DFT results

## Fe4NiAl5 [P4/mmm], (110) surface, 4.0 Å film
r²SCAN results
work function Φ: 4.45 eV

## tetragonal IrAuSn4 [P4/mmm], (101) facet, 3.8 Å thick
HSE results
work function Φ: 4.30 eV

## orthorhombic Mg3LaY2Ir3 [Amm2], (010) facet, 18.8 Å thick
LDA results
work function Φ: 3.26 eV

## tetragonal Ta4CoP [P4/mcc], (101) facet, 3.8 Å thick
BEEF-vdW results
work function Φ: 4.30 eV

## hexagonal ScZrIn [P6_3/mmc], (10-10) facet, 8.6 Å thick
rev-vdW-DF2 results
work function Φ: 3.80 eV

## cubic ScHfIrPd [F-43m], (110) facet, 4.6 Å thick
HSE results
work function Φ: 3.63 eV

## Fe4Pt3Pd2 [C2/m], (001) surface, 7.7 Å film
r²SCAN results
work function Φ: 4.78 eV

## Ta3Ag2, (110) film, ~7 Å thick
HSE12s results
work function Φ: 4.58 eV

## tetragonal Mg5La2Y [I4/mmm], (110) facet, 12.9 Å thick
MS-PBEl results
work function Φ: 3.18 eV

## Hf2Mo3Si4 [P21/c], (010) surface, 10.0 Å film
r2SCAN+SOC results
work function Φ: 3.79 eV

## YZnGa3, (100) film, about 8 Å thick, with Al for the outermost Ga
GGA-PBEsol results
work function Φ: 4.27 eV

## MnP-type platinum silicide, (001) facet, 8.9 Å thick
LDA results
work function Φ: 5.02 eV
measured: PtSi (Pnma): work function = 5.4 eV (300 K)

## tetragonal CaIr2SiGe [P4/nmm], (100) facet, 4.1 Å thick
GGA-PBEsol results
work function Φ: 4.12 eV

## monoclinic TiMnSe4 [C2/m], sheet, 2-layer
rev-vdW-DF2 results
work function Φ: 5.40 eV

## cubic Ni2CuSb [Fm-3m], (110) facet, 4.2 Å thick
HSE12s+SOC results
work function Φ: 4.54 eV

## Ti2Au3 [P4/nmm], (100) surface, 11.8 Å film
GGA-PBEsol results
work function Φ: 4.18 eV

## YAl [Pm-3m], (110) surface, 7.6 Å film
HSE results
work function Φ: 3.73 eV

## monoclinic Ni2GaP [P2_1/c], (001) facet, 7.8 Å thick
HSE results
work function Φ: 4.67 eV

## monoclinic SrRhBi [P2_1/m], (010) facet, 4.5 Å thick
HSEsol results
work function Φ: 3.29 eV

## tetragonal CaRhN [P4/mmm], (110) facet, 7.5 Å thick
r2SCAN+SOC results
work function Φ: 3.63 eV

## tetragonal HfTiNiSi2 [I-4m2], (100) facet, 9.5 Å thick
optB86b-vdW results
work function Φ: 4.21 eV

## HfNb2Ge, (001) film, ca. 8 Å thick, in the ordered crystal's own setting, outermost Nb sites occupied by V
HSE12s results
work function Φ: 4.06 eV

## Nb6WPt [I4/mmm], (100) surface, 9.2 Å film
GGA-PBEsol results
work function Φ: 4.45 eV

## TiAg, (101) film, ~14 Å thick
BLYP results
work function Φ: 3.48 eV